Crystal; Space group; Case; Theory; Remark; Result
ilmenite-type ZnSnO3; -; -; DFT-r2SCAN; -; wavenumber of the lowest-lying optical phonon at the Brillouin zone centre (negative if imaginary) 118.3 cm-1
CsBrF2; R-3m; -0.75% biaxial strain in the (0001) plane; RS-DDH; -; calculated E_g (direct) 6.881 eV
AlB2N2P; I-4m2; -; DFT (LDA); doubtful: it includes the strain energy of another functional's geometry; E_form -0.79 eV/atom
KTlPb2Cl6; R3; -; DFT-HSE06; -; atomic volume 34.2 Å^3/atom
AgNi2Ga; P4/mmm; -; DFT-r2SCAN; -; "mean density of states in a window of roughly ±0.4 eV centred on E_F 0.487 states/eV per atom; highest zone-center phonon frequency of the computed cell 268.8 cm-1"
LiScTe2; P-3m1; -; DFT-r2SCAN; -; static dielectric constant κ 20.7
NaGaO2; R-3m; (0001) in-plane biaxial strain of +2%; DFT-PBEsol; -; "strain energy E_s 8.293 meV/atom; average of the two in-plane principal stresses (tension taken as positive) 6.489 GPa"
Ta2NbIr; P4_2/mmc; -; DFT-r2SCAN; -; E_form -0.52 eV/atom